DFT results

| Crystal | Symmetry | Method | D(E) averaged from about 0.2 eV below to about 0.2 eV above E_F [states/eV per atom] |
|---|---|---|---|
| AlIn2P3 | #164 | DFT-LDA | 0.492 |